Calculated properties

Na2Ni2CS [#99], +2% biaxial strain parallel to (001), zero out-of-plane strain by DFT (PBEsol) -> mean NN distance 2.302 angstrom, shortest bond length from S to its first coordination sphere 2.321 angstrom, longest S bond length in the first coordination shell 2.321 angstrom
Tl6Sb5Bi [#115], [100] axis strained by -3%, remaining dimensions unchanged by DFT (PBE) -> mean NN distance 2.920 angstrom, shortest bond length from Tl to its first coordination sphere 2.911 angstrom, longest Tl bond length in the first coordination shell 2.986 angstrom
Fe2O3 (iron oxide) [#167], +1.6% biaxial strain parallel to (0001), zero out-of-plane strain by DFT (PBEsol) (remark: doubtful: the run may have ended in a false, metastable or unconverged electronic or spin state) -> mean NN distance 1.903 angstrom, shortest bond length from O to its first coordination sphere 1.903 angstrom, longest O bond length in the first coordination shell 1.966 angstrom
Fe-Co-Ni compound Fe2CoNi [#25], [001]–[010] shear strain: +3.6% by DFT (PBEsol) -> mean NN distance 2.447 angstrom, shortest bond length from Ni to its first coordination sphere 2.450 angstrom, longest Ni bond length in the first coordination shell 2.503 angstrom
La2ScAlO6 (lanthanum scandium aluminum oxide) [#225], lattice fixed to that of La2FeAlO6 by DFT (PBEsol) -> mean NN distance 1.995 angstrom, avg. NN distance at the Sc site (6 neighbors) 1.963 angstrom
ErVC2 [R-3m], on the lattice of ErNbC2 by DFT (PBEsol) -> mean NN distance 2.257 angstrom, avg. NN distance at the V site (6 neighbors) 2.187 angstrom
RuTiCl6 (ruthenium titanium chloride), 2D sheet by DFT (PBEsol) -> mean NN distance 2.355 angstrom, distance between the outermost atomic planes 2.806 angstrom, lattice constant a 5.686 angstrom, avg. NN distance at the Ti site (6 neighbors) 2.360 angstrom
wurtzite CdS [P63mc], +2.4% biaxial strain in the (11-20) plane, other dimensions held by DFT (PBEsol) -> mean NN distance 2.562 angstrom, shortest bond length from Cd to its first coordination sphere 2.562 angstrom, longest Cd bond length in the first coordination shell 2.576 angstrom